Calculated properties

compound; system; functional; remark; result
hydroxylated monoclinic HfO2(-111), with 2.3 terminal OH and 2.3 bridging OH per nm²; "O atom (bonded to C, and to Hf of the surface; O-C 1.28 Å, O-surface Hf 2.22 Å) of intact adsorbed W(CO)6, coverage 0.76 per nm²"; r2SCAN+rVV10; a bond of the surface opens; height h above the top non-H atom of the adsorbate-free slab 0.6 Å
B + Ni system (two neutral atoms in free space); pair energy minus the sum of the isolated-atom energies, lowest state found; scalar-relativistic MP2; not checked against measurements; "interaction energy at a separation of 0.35 Å 789.4 eV; interaction energy at a separation of 0.4 Å 564.7 eV; interaction energy at a separation of 0.45 Å 412.5 eV; interaction energy at a separation of 0.5 Å 302.6 eV; interaction energy at a separation of 0.6 Å 161.9 eV; interaction energy at a separation of 0.7 Å 86.10 eV"
layered Ruddlesden-Popper perovskite Ca3Ti2O7; (001) film at -2% biaxial strain, space group Cmc21, the ideal Ruddlesden-Popper cell's axes a ≤ b; LDA; not checked against measurements; "unit cell parameter a 3.711 Å; unit cell parameter b 3.711 Å; c-axis length 19.477 Å; V/f.u. 134.10 Å³; average cation–anion–cation bond angle between linked octahedra 154.2 °"
MIM capacitor with TiN(001) electrodes, amorphous HfO2 and amorphous SiO2 dielectrics and 1.7 added O per nm²; model's 6 Ti atoms bonded to five N in the electrode in a stack; PBEsol on r2SCAN geometries; "atoms' shifts narrowly missed their lab check; one small model of the interface"; "mean ΔE_B(Ti 2p) (initial state, relative to the electrode-interior mean) 0.10 eV; Ti 2p ΔBE (initial state, min) vs. the electrode-interior average 0.05 eV; highest Ti 2p binding energy shift without final-state screening, with zero at the mean line in the electrode interior 0.14 eV"
0.5 ML O(3-fold hollow)/Mo(110)-(2×1); "Cl atom (in Cl3Hf; bonded to Hf) of the adsorbed product of the step HfCl4 → HfCl3* + Cl*, coverage = 0.89/nm2"; PBEsol ΔSCF on r2SCAN+rVV10 geometries; "not checked against measurements; the product may have lower forms"; chemical shift of the chlorine 2p3/2 binding energy relative to chlorine bonded to hafnium in HfCl4 vapour, corrected by adding the work function of the adsorbate-free surface -1.96 eV
P21/c HfO2 doped with 50% Zr on cation sites, the dopants filling adjacent cation planes in turn perpendicular to the b axis of the polar phase; relaxed lattice, Hf16Zr16O64 simulation cell; PBEsol; not checked against measurements; energy above the polar orthorhombic phase (Pca2_1) -56.2 meV per formula unit
the reaction Al(CH3CH(CH2)CH3)(Me-amd)* → Al(CH3CH(CH2)CH3)* + Me-amd* on Al/Co-terminated CoAl(110); Me-amd: N,N'-dimethylacetamidinate; rev-vdW-DF2; this method missed its lab check; reaction barrier measured from the adsorbed reactant 0.20 eV
the reaction SiClN(CH3)2* → N(CH3)2* + SiCl* on Ni/Si-terminated NiSi(111); -; optB88-vdW//rev-vdW-DF2; "not checked against measurements; the surface itself rearranges"; reaction energy E_rxn, non-interacting separate adsorbates -0.30 eV
polar orthorhombic (Pca21) HfO2 with La on 12.5% of the cation sites and Nb on 12.5% of the cation sites; stress-free, one quasi-random Hf24La4Nb4O64 cell, uniform polarization reversal with oxygen crossing the cation planes, through Pbcm; r2SCAN+rVV10; -; "average anion displacement during polarization switching, measured against the cations 0.733 Å; average dynamical charge per anion along the switching path -2.02 e"
a-Al2O3 slab with 7.2 surface OH per nm²; "W(CO)6 adsorbed on a full inhibitor layer of aniline (bound by aniline + OH* → C6H6N* + H2O; 4.5 per nm²), less one molecule per cell,, in-plane cell area 1.11 nm², pressure of the gas 10 Pa"; transition-state theory on rev-vdW-DF2//r2SCAN+rVV10; "not checked against measurements; one patch of a glass that a learned potential made; the slab has a lower form; with estimated vibrations"; log10 θ_mol,eq (fractional, non-reactive) at 250 °C -9.5
In-doped 4H-SiC (P6₃mc, 1.3×10²¹ cm⁻³, 2.78% of C sites substituted); periodically repeated neutral dopants, h site coordinated by 4 Si, r2SCAN lattice constants of the pristine host, site symmetry 3m, no SOC; LAK on r2SCAN geometries; "not checked against measurements; another form is close in energy, and other methods may prefer it"; cell volume times rms matrix element of the dopant potential between valence states separated by 0.79 Å⁻¹ and lying 0.27 eV from the band edge 81 eV Å³
gaseous Mo(OHCH2O)(OH)F2; -; r2SCAN-D4//ωB97X-D3(BJ); the singlet is spin-contaminated, so the true gap may be twice this; ΔE(triplet → singlet) 42.9 kJ mol⁻¹
zinc-blende ZnS(110), with one H2S for each top Zn, a third of them split into SH and H; -; HSE06 ΔSCF on r2SCAN+rVV10 geometries; "its lab check passed, but had no case like this; the surface is metastable, as it has a lower form; its calibration, in a metal, may not carry over"; interior Zn 2p3/2 BE (depth ≈ 6 Å, vs. E_vac, one-point calibration to experiment) 1026.63 eV
the gas-phase reaction WF3 → WF2 + F; -; a collision-limit estimate on CCSD(T)//PBE0-D3(BJ); "not checked against measurements; spin-orbit coupling is treated only roughly; a ground state's spin is unsure"; "log10 k_∞ (s⁻¹), upper bound, 200 °C -41.7; log10 k_∞ (s⁻¹), upper bound, 300 °C -31.8; log10 k_∞ (s⁻¹), upper bound, 400 °C -24.8"
amorphous In-Zn oxide (In:Zn = 1:3); "O atom (bonded to 4 Zn; 3.66 Å from the defect) at interstitial H (charge -1; as a hydroxyl; nearest metals Zn at 2.3 Å, Zn at 2.4 Å, Zn at 2.5 Å, Zn at 2.7 Å and Zn at 2.9 Å)"; r2SCAN; "such values missed their lab check; a learned potential made the glass; it may ionize in a larger cell; metals trap two of the electrons, and in HSE06 such forms are almost never as stable as charge +1; includes a lasting rearrangement of the glass; the sign means little, as η is near 1"; "C_Q(¹⁷O) -3.19 MHz; quadrupolar asymmetry parameter η_Q 0.97"
Ru(10-11) with adsorbed NHNH; -; detailed balance with unit sticking on optB88-vdW//rev-vdW-DF2; the same calculation in rev-vdW-DF2 missed its lab check on binding energies; "log10 of the rate constant for desorption in s⁻¹ at 200 °C -16.8; log10 of the rate constant for desorption in s⁻¹ at 300 °C -10.8; log10 of the rate constant for desorption in s⁻¹ at 400 °C -6.6"